Crystal  Method  Interface energy per unit area [J/m^2]
TiPt8/AlSb (110) Schottky junction  DFT (r2SCAN)  -1.29
NbB2/H-terminated diamond (001) Schottky junction  DFT (r2SCAN)  2.61
TiSb2 on AlN(000-1)  DFT (r2SCAN)  2.10
Zr/N-terminated diamond (111) Schottky junction  DFT (r2SCAN)  0.78
Tb/In2AsP (110) Schottky junction  DFT (r2SCAN)  -3.45
NbO/BeTe (110) Schottky junction  DFT (r2SCAN)  -0.94
Ni2B/Ge (001) Schottky junction  DFT (r2SCAN)  1.17
V2C on 3C-SiC(001)  DFT (r2SCAN)  2.58
AuSb2/Ge (001) Schottky junction  DFT (r2SCAN)  0.45
ZrRh3/GaN (0001) Schottky junction  DFT (r2SCAN)  1.24
HfRh3/GaAs (001) Schottky junction  DFT (r2SCAN)  0.30
ZrCr2/N-terminated diamond (001) Schottky junction  DFT (r2SCAN)  1.79
ErPt3/BAs (001) Schottky junction  DFT (r2SCAN)  0.43
Re2P/4H-SiC (0001) Schottky junction  DFT (r2SCAN)  1.73
Ta2C/Si (001) Schottky junction  DFT (r2SCAN)  1.33
TaRh3 on InP(001)  DFT (r2SCAN)  0.26